Simulation summary

amorphous SiO2 with 4.1 OH per nm², surface O atom (bonded to Si, and to Hf of the adsorbate; level with the adsorbate-free surface's top heavy atom) beside the adsorbed product of the step (O)2HfCl2* + H2O → (O)2HfCl(OH)* + HCl (earlier: HfCl4 binds at O-H and loses Cl as HCl, then the grafted group loses Cl as HCl to another O-H), coverage 0.69 per nm² | PBEsol ΔSCF on r2SCAN+rVV10 geometries (remark: its lab check passed, but had no case like this; one small patch, and a learned potential made the glass; the surface is metastable, as it has a lower form; the product may have lower forms) | core-level O 1s binding energy (from the vacuum level of the adsorbate-free surface, calibrated to one measured line) 537.40 eV | core-level O 1s binding-energy shift (relative to the substrate's own line) -0.76 eV
carborundum (P63mc), 4H polytype, in shear on (11-20) along [0001], other stresses relaxed | r2SCAN | volume change (at 1.4% shear strain) 0.0 % | volume change (at 3.5% shear strain) 0.0 % | volume change (at 7% shear strain) 0.0 % | volume change (at 10.5% shear strain) -0.1 % | volume change (at 14% shear strain) -0.1 % | volume change (at 17.5% shear strain) -0.2 %
the reaction CCCC* → CCC* + C* on Al/Sc-terminated Al3Sc(111) | harmonic transition-state theory on RPBE//rev-vdW-DF2 (remark: an adsorbed atom has sunk below the surface) | log10 of the backward rate constant in s⁻¹ (300 °C, per site at unit coverages) -3.1
wurtzite ZnO containing 25 at.% beryllium relative to total cations, (0001) film at -2% biaxial strain, one quasi-random Zn36Be12O48 cell | PBEsol (remark: not checked against measurements; linear only in small strains) | electromechanical coupling kt² 1.7 %
gaseous La(EtCp)3 | PBE0-D3(BJ) | dipole moment 0.47 D | HOMO energy -5.75 eV | computed HOMO-LUMO gap 4.86 eV | zero-point energy 1101.3 kJ/mol | standard entropy at 298 K 668 J/(mol K) | harmonic wavenumber of the strongest infrared band 779 cm-1
bare (0001) surface of α-Al2O3, C atom (in C4H12NSi; bonded to 3 H and Si; one of 2 alike) of reacted SiMe2(NMe2)2 (split into C4H12NSi (on Al and O) and C2H6N (on Al)), coverage 0.73 per nm² | HSE06 ΔSCF on r2SCAN+rVV10 geometries (remark: its lab check passed, but had no case like this; other products may be lower) | core-level C 1s binding energy (from the vacuum level of the adsorbate-free surface, calibrated to one measured line) 289.06 eV
gas-phase oxidative addition MoCp(CO)(NO) + HCl → MoHCpCl(CO)(NO) | ωB97M-V//ωB97X-D3(BJ) (ωB97X-V for some structures) (remark: this method missed its lab check on activation energies) | activation enthalpy at 298 K (from separated reactants, singlet path) -62.1 kJ/mol
hafnium metal (P63/mmc), tantalum on a hafnium site at an I2-type (0001) stacking fault | r2SCAN (remark: this method missed its lab check) | change in the fault energy per 1% of sites (estimated for a dilute random solution) -10.5 mJ/m²
freestanding ZrO2 membrane with (001) faces and 6 cation layers, derived from the polar oIII polymorph (Pca2_1), polar axis c, with 1 × (O replaced by 2 F) on each face per 27 Å² cell, faces named by its polarization as cut | r2SCAN+rVV10 (remark: not checked against measurements; the film left that phase as it relaxed, and what it became depends on the search) | mean cation Bader charge in cation layer 1 (counted from the polarization's positive face) 2.69 e | mean cation Bader charge in cation layer 2 (counted from the polarization's positive face) 2.67 e | mean cation Bader charge in cation layer 3 (counted from the polarization's positive face) 2.67 e | mean cation Bader charge in cation layer 4 (counted from the polarization's positive face) 2.67 e | mean cation Bader charge in cation layer 5 (counted from the polarization's positive face) 2.67 e | mean cation Bader charge in cation layer 6 (counted from the polarization's positive face) 2.69 e
SF6 on NH2/H-terminated Si(100)-(2×1), one of each per dimer, with the NH2 groups all on one side of the dimer row, coverage 0.85 per nm², reacted: split into SF4 (unbound) and 2 × F (on Si), 2 S-F bonds opened | rev-vdW-DF2//r2SCAN+rVV10 (remark: not checked against measurements; other products may be lower) | reactive adsorption energy from the gas (negative if exothermic) -4.17 eV
Ir(111), with a quarter layer of O in fcc hollows (2×2), Si atom (bonded to H and 3 Cl, and to O and Ir of the surface) of intact adsorbed SiHCl3, coverage 0.98 per nm² | RPBE ΔSCF on r2SCAN+rVV10 geometries (remark: its lab check passed, but had no case like this; partly dissociated, with a bond stretched by over 18%; at best metastable, as a reacted form is lower) | core-level Si 2p3/2 binding energy (from the Fermi level, calibrated to one measured line) 101.04 eV
dissociation of adsorbed BH2OC(CH3)(CHC(CH3)(O)) into acac* and BH2* on Cu(111), acac: acetylacetonate | r2SCAN+rVV10//rev-vdW-DF2 (remark: not checked against measurements) | reaction energy (each species adsorbed separately) 0.67 eV
third transition state in the aqueous cleavage of the Si-Si bond of Si(OSiH3)3-SiH3 (a cluster model of silicon under its native oxide) by HF, 3 further explicit waters, etchant at 1 mol/L, associative path; at this point: H transfer | B3LYP-D4/C-PCM | Si-Si distance (bond to the leaving group) 3.881 Å | magnitude of the imaginary frequency 190 cm-1
Mo3Al (Pm-3n), Al vacancy | PBEsol + defect scattering theory (remark: not checked against measurements) | residual resistivity in the dilute limit 6.07 μΩ cm per at.%
amorphous indium gallium zinc oxide with an atomic ratio of In:Ga:Zn = 2:3:1, In atom (bonded to 6 O; to 5 O without the defect; 3.51 Å from the defect) at an O vacancy holding two H (charge +2; as one H on metal and a hydroxyl; the missing O was bonded to 2 In, 1 Ga and 1 Zn; nearest metals Ga at 1.8 Å, In at 2.2 Å, Zn at 2.5 Å, In at 2.5 Å and In at 3.6 Å) | LAK on r2SCAN geometries (remark: such values missed their lab check, which had only other elements; a learned potential made the glass) | quadrupole coupling C_Q of ¹¹⁵In 370 MHz
rhodium boride Rh5B4 (P63/mmc), r2SCAN structure | HSE06 + Boltzmann transport with a constant mean free path (remark: the same calculation in r2SCAN missed its lab check; a component's sign depends on the scattering that is assumed) | ordinary weak-field Hall coefficient at 295 K (negative if electron-like) (field along a) 3.33 ×10⁻¹⁰ m³/C | ordinary weak-field Hall coefficient at 295 K (negative if electron-like) (field along c) 1.03 ×10⁻¹⁰ m³/C | ordinary weak-field Hall coefficient at 295 K (negative if electron-like) (averaged over directions) 2.56 ×10⁻¹⁰ m³/C
HCOO adsorbed on Ru(0001) already carrying 11.8 O adatoms per square nanometre, 1.02 nm² cell | optB88-vdW//rev-vdW-DF2 (remark: the same calculation in rev-vdW-DF2 missed its lab check on clean surfaces) | formation energy (against H2O(g), CH4(g) and H2(g)) 1.63 eV | change in adsorption energy from the clean surface (positive if weaker) 1.09 eV
dissociative ionization of gaseous AsO2(OH) into AsO(OH) + O⁺ + 2 e⁻ by electron impact | ωB97M-V//ωB97X-D3(BJ) (remark: not checked against measurements) | thermochemical threshold energy at 0 K 16.50 eV
amorphous indium gallium zinc oxide with an atomic ratio of In:Ga:Zn = 4:1:1, O atom (bonded to 3 In and 1 Ga at 1.84 to 2.48 Å), defect-free, quenched sample 3 | HSE06 on r2SCAN geometries (remark: such values missed their lab check; a learned potential made the glass; the sign means little, as η is near 1) | quadrupole coupling C_Q of ¹⁷O 3.30 MHz
peroxide center from intrinsic hole trapping (q = +2) in amorphous indium-gallium-zinc oxide with a metal atom ratio of 5:1:6, on atoms within a few Å of an O site at the top of the valence band, originally bonded to Zn at 1.99 Å, Zn at 2.01 Å, In at 2.10 Å, Zn at 2.17 Å, Fermi level at the conduction band minimum, against the perfect film | HISS (remark: a learned potential made the glass; not checked against measurements, and a related check on crystals missed; one site in one model) | formation energy (charge +2) 4.12 eV
amorphous indium gallium zinc oxide with an atomic ratio of In:Ga:Zn = 2:1:3, In atom (with a share of the trapped electrons; neighbours O at 2.17, 2.20, 2.38 and 2.52 Å; nearest metal Zn at 2.80 Å; 1.74 Å from the defect) at an O vacancy (charge 0; the missing O was bonded to 1 In, 1 Ga and 2 Zn; nearest metals Zn at 1.7 Å, In at 1.7 Å, Ga at 2.0 Å, Zn at 2.4 Å and Zn at 3.5 Å) | HSE06 ΔSCF on r2SCAN geometries (remark: not checked against measurements; a learned potential made the glass; it may ionize in a larger cell; includes a lasting rearrangement of the glass) | core-level In 3d binding-energy shift (relative to its element's mean in the defect-free film) -0.61 eV
the Σ5 (001) twist grain boundary in bcc Nb | r2SCAN (remark: not checked against measurements) | work of separation 3.69 J/m²
a free-standing (010) film of 6 cation layers cut from polar orthorhombic (Pca21) HfO2, polar axis c, with 2 × (O replaced by 2 F) on each face per 26 Å² cell | r2SCAN+rVV10 (remark: not checked against measurements) | surface stress along the cell's 5.04 Å edge (positive if tensile) 0.93 N/m | surface stress perpendicular to the cell's 5.04 Å edge (positive if tensile) 2.17 N/m | magnitude of the shear surface stress along the cell's 5.04 Å edge 0.00 N/m
clean Ge(111)-2x2, adatom model, reaction SiHCl3(g) → SiHCl2* + Cl* (dissociative adsorption; SiHCl2 goes to the Ge adatom and Cl to the Ge rest atom) at an adatom and the nearest rest atom (bare Ge and bare Ge), 1.66 nm² cell | r2SCAN+rVV10 (remark: this method missed its lab check on barriers) | activation barrier (from the adsorbed state) 1.27 eV | transition-state energy (relative to the separated reactants) 0.81 eV | reverse barrier 1.62 eV | overall barrier (largest rise from any state to a later one) 1.27 eV
the reaction SiHCl3* → SiCl3* + H* on W(110) | harmonic transition-state theory on optB88-vdW//rev-vdW-DF2 (remark: the same calculation in rev-vdW-DF2 missed its lab check on barriers; it probably has a faster way to split; the saddle is mainly another motion than the bond's breaking) | log10 of the forward rate constant in s⁻¹ (200 °C) 11.0 | log10 of the forward rate constant in s⁻¹ (300 °C) 11.2 | log10 of the forward rate constant in s⁻¹ (400 °C) 11.4 | log10 of the backward rate constant in s⁻¹ (300 °C, per site at unit coverages) -6.8 | log10 of the reaction probability per collision from the gas (300 °C) -0.4
dangling bond on a Si atom bound to one other Si and two O atoms in the vicinity of the SiO2 interface on (110) Si0.75Ge0.25 pseudomorphic to Si, 1.4 Å into the amorphous SiO2 from interface 1, total charge 0, reaction: Si-H + H2O → Si-OH + H2 | RPBE + transition-state theory with a kT/h prefactor (remark: one path at one site in one model; the products have a lower arrangement; not checked against measurements) | log10 of the zero-point-corrected reverse rate per second (at 125 °C) -5.1 | log10 of the zero-point-corrected reverse rate per second (at 400 °C) 2.5
octafluorocyclobutane adsorbed on β-Si3N4(0001) with 6.0 F and 6.0 NH per nm², coverage 0.67 per nm², intact | ωB97M-V//r2SCAN+rVV10 (remark: not checked against measurements) | adsorption energy (negative if bound) -0.50 eV
Br/C54-TiSi2(111) (Si-terminated, 18.4 preadsorbed Si/nm²), 1.36 nm² cell | rev-vdW-DF2 (remark: the surface itself rearranges; the layer rearranges into a lower form than its reference; an adsorbed state may be short-lived; the layer is metastable) | shortest bond from adsorbate Br to surface Si 2.27 Å
Hf in place of one Si atom in the top plane of the Ru/Si-terminated CsCl-type RuSi(110) surface | BEEF-vdW on rescaled rev-vdW-DF2 geometries (remark: the same calculation in rev-vdW-DF2 missed its lab check on pure metals) | substitution energy (Hf taken from solid Hf, Si returned to solid Si) -0.59 eV | segregation energy (from the like site 4.2 Å deep, negative if this site is favored) -0.25 eV
reaction Al(N(CH3)2)2(Cp)* → Al(N(CH3)2)(Cp)* + N(CH3)2* on Al-terminated γ-TiAl(110) | RPBE//rev-vdW-DF2 (remark: this method puts whole depositions too far uphill) | reaction energy (each species adsorbed separately) -0.53 eV
CH3I on tetragonal MoSi2(112) with Si termination | rev-vdW-DF2 (remark: this method missed its lab check) | adsorption energy (negative if bound) -0.53 eV | formation energy (against CH4(g), HI(g) and H2(g)) 0.13 eV
protonolysis reaction AlH(CH3)2(g) + HCOOH(g) → Al(HCOO)(CH3)2(g) + H2(g) | transition-state theory with Eckart tunneling on ωB97M-V//ωB97X-D3(BJ) (remark: this method missed its lab check on rates; in ωB97M-V at 300 °C it's limited by collisions, so only an upper bound; part of the path wasn't followed, so the barrier may be higher; overstated, as the saddle lies below the reactants) | log10 of the rate constant in cm³ molecule⁻¹ s⁻¹ (100 °C, high-pressure limit) -9.4 | log10 of the rate constant in cm³ molecule⁻¹ s⁻¹ (200 °C, high-pressure limit) -9.3 | log10 of the rate constant in cm³ molecule⁻¹ s⁻¹ (300 °C, high-pressure limit) -9.3 | log10 of the rate constant in cm³ molecule⁻¹ s⁻¹ (400 °C, high-pressure limit) -9.2